We ran binary-encounter-Bethe (BEB) theory on G0W0 levels//ωB97X-D3(BJ) on gaseous C2H5Cl (name: chloroethane) (remark: not checked against measurements) and found that its total electron impact ionisation cross-section at 12 eV is 0.176 Å², its total electron impact ionisation cross-section at 15 eV is 1.08 Å², its total electron impact ionisation cross-section at 20 eV is 3.24 Å², its total electron impact ionisation cross-section at 30 eV is 6.39 Å², its total electron impact ionisation cross-section at 50 eV is 8.92 Å² and its total electron impact ionisation cross-section at 70 eV is 9.39 Å². When gaseous HfOI2 (name: diiodooxohafnium) is calculated with binary-encounter-Bethe (BEB) theory on G0W0 levels//ωB97X-D3(BJ) (remark: not checked against measurements), the total electron impact ionisation cross-section at 12 eV is 1.27 Å², the total electron impact ionisation cross-section at 15 eV is 4.47 Å², the total electron impact ionisation cross-section at 20 eV is 8.56 Å², the total electron impact ionisation cross-section at 30 eV is 13.3 Å², the total electron impact ionisation cross-section at 50 eV is 16.2 Å² and the total electron impact ionisation cross-section at 70 eV is 16.3 Å². We ran binary-encounter-Bethe (BEB) theory on G0W0 levels//ωB97X-D3(BJ) on gaseous RhClBr (name: bromochlororhodium) (remark: not checked against measurements) and found that its total electron impact ionisation cross-section at 12 eV is 0.514 Å², its total electron impact ionisation cross-section at 15 eV is 2.60 Å², its total electron impact ionisation cross-section at 20 eV is 5.81 Å², its total electron impact ionisation cross-section at 30 eV is 9.77 Å², its total electron impact ionisation cross-section at 50 eV is 12.7 Å² and its total electron impact ionisation cross-section at 70 eV is 13.2 Å². When gaseous SnCl(OEt) (name: chloro(ethoxo)tin) is calculated with binary-encounter-Bethe (BEB) theory on G0W0 levels//ωB97X-D3(BJ) (remark: not checked against measurements), the total electron impact ionisation cross-section at 12 eV is 0.668 Å², the total electron impact ionisation cross-section at 15 eV is 2.60 Å², the total electron impact ionisation cross-section at 20 eV is 6.21 Å², the total electron impact ionisation cross-section at 30 eV is 11.1 Å², the total electron impact ionisation cross-section at 50 eV is 14.8 Å² and the total electron impact ionisation cross-section at 70 eV is 15.4 Å².